DFT results

Q: What does r2SCAN+rVV10 give for an As$_{4}$Se$_{3}$(021) slab (Pnma)?
A: The surface energy is 0.16 J/m².

Task: estimate the r²SCAN result for a Li$_{2}$SnTeO$_{6}$(112) slab (Pnn2) (remark: may be polar).
Answer: surface energy 1.34 J/m²

Q: What does r²SCAN give for a GdFeNi$_{4}$(10-10) slab (P-6m2)?
A: The surface energy is 1.87 J/m².

Q: What does r²SCAN give for a MgNi$_{6}$Si$_{4}$(30-31) slab (P-6m2) (spin-paired calculation)?
A: The surface energy is 1.61 J/m².

Task: estimate the r²SCAN result for a Pd$_{8}$Au$_{2}$Tl(31-1) slab (C2/m).
Answer: surface energy 1.50 J/m²

Q: What does r²SCAN give for a Mg$_{3}$Pt$_{5}$(110) slab (Cmmm)?
A: The surface energy is 1.73 J/m².

Q: What does r²SCAN give for a Cu$_{2}$ZrSn(11-21) slab (P6$_{3}$/mmc)?
A: The surface energy is 1.56 J/m².

Task: estimate the r2SCAN+rVV10 result for a CaZr$_{4}$S$_{8}$(0001) slab (R-3m).
Answer: surface energy 0.48 J/m²

Task: estimate the r2SCAN+rVV10 result for a Ba$_{2}$LaInSe$_{5}$(113) slab (Cmc2$_{1}$) (remark: may be polar).
Answer: surface energy 0.64 J/m²

Task: estimate the PBEsol result for a CsCl-type ScIr(110) slab.
Answer: surface energy 2.10 J/m²

Task: estimate the PBEsol result for the (100) surface of Ta5NbC4 (C2/m).
Answer: surface energy 2.66 J/m²

Q: What does r2SCAN+rVV10 give for the (010) surface of Ag2HgSiSeS3 (Pc)?
A: The surface energy is 0.29 J/m².

Q: What does r²SCAN give for a Ta$_{4}$W(121) slab (I4/m)?
A: The surface energy is 2.77 J/m².

Q: What does r²SCAN give for a Ge$_{2}$TeS(100) slab (P2$_{1}$/m)?
A: The surface energy is 0.04 J/m².

Q: What does r²SCAN give for a SrGa$_{2}$O$_{4}$(110) slab (P2$_{1}$/c)?
A: The surface energy is 1.15 J/m².

Task: estimate the r²SCAN result for a Li$_{3}$Nd$_{3}$Mo$_{2}$O$_{12}$(110) slab (Ia-3d).
Answer: surface energy 0.95 J/m²